Relaxed structures from a DFT study of the gas-phase protolysis WO2Cl2 + (CH3)2NNH2 → WO2(CH3N(CH3)NH)Cl + HCl

They can include metastable forms and fragments. Learned potentials proposed many of the starting structures.

A free molecule (2 C, 1 Cl, 7 H, 2 N, 2 O and 1 W atoms, singlet), relaxed in ωB97X-D3(BJ):
15
pbc="F F F"
W 1.776 -0.2 0.881
C -0.435 -0.327 -1.515
H 0.442 -0.905 -1.833
H -0.493 0.588 -2.119
H -1.356 -0.919 -1.665
N -0.284 0.038 -0.104
C -1.366 0.885 0.402
H -1.171 1.125 1.454
H -2.339 0.371 0.316
H -1.388 1.818 -0.178
N 0.028 -1.045 0.749
H -0.402 -1.938 0.545
Cl 1.78 2.015 1.497
O 2.652 -0.447 -0.56
O 2.556 -1.06 2.13

The reactants' complex (2 C, 2 Cl, 8 H, 2 N, 2 O and 1 W atoms, singlet), relaxed in ωB97X-D3(BJ):
17
pbc="F F F"
W -0.694 -0.425 -1.692
Cl -2.459 0.9 -0.891
Cl -1.885 -0.797 -3.615
O 0.733 0.279 -2.294
O -0.391 -2.014 -1.17
C 1.526 -0.403 0.456
H 2.137 -0.031 -0.374
H 1.451 -1.494 0.386
H 1.966 -0.098 1.417
N 0.163 0.174 0.352
C -0.635 -0.313 1.498
H -0.121 -0.047 2.434
H -1.627 0.151 1.478
H -0.739 -1.401 1.408
N 0.321 1.605 0.513
H -0.608 2.003 0.389
H 0.862 1.912 -0.294
